Simulation summary

Sc2Ge2SeS4 (P3m1) by PET-OMat-S (machine-learned potential) (remark: doubtful: it includes the strain energy of another functional's geometry) => formation energy per atom -1.06 eV atom⁻¹
YTaMo₂W₂ (Imm2) by GGA-PBE => formation energy per atom 0.10 eV atom⁻¹
Ni₂ZnCu (Fm3̄m) by GGA-PBE (remark: doubtful: it includes the strain energy of another functional's geometry) => formation energy per atom -0.10 eV atom⁻¹
HfZr2MoC4 (Cm) by PET-OMAD-S (machine-learned potential) => formation energy per atom -0.74 eV atom⁻¹
Mg₂Hg₃ZnTe₆ (Cm) by SevenNet-l3i5 (machine-learned potential) => formation energy per atom -0.45 eV atom⁻¹
AgAuTe (Cmcm) by PET-OMat-S (machine-learned potential) (remark: doubtful: it relaxed to a cell whose proportions differ from the given one's by over 8%) => formation energy per atom 0.00 eV atom⁻¹
Sb₂S₂BrI (Pmn2₁), isolated sheet, 1-layer by PET-OMat-S+D3(BJ) (machine-learned potential) => formation energy per atom -0.50 eV atom⁻¹
TiMo₂NiGe₈ (Pm) by GGA-PBE => formation energy per atom -0.15 eV atom⁻¹
Pt₈GeSi₇ (Pm) by GGA-PBEsol (remark: doubtful: it includes the strain energy of another functional's geometry) => formation energy per atom -0.68 eV atom⁻¹
Ga₂Al₂BiAs₃ (Fmm2) by GGA-PBE (remark: doubtful: it includes the strain energy of another functional's geometry) => formation energy per atom -0.26 eV atom⁻¹
RuNi₂Cu₂ (C2/m) by GGA-PBEsol => formation energy per atom 0.17 eV atom⁻¹
In₄ScAlAs₆ (P3m1) by PET-MAD-S 1.6 (machine-learned potential) => formation energy per atom -0.52 eV atom⁻¹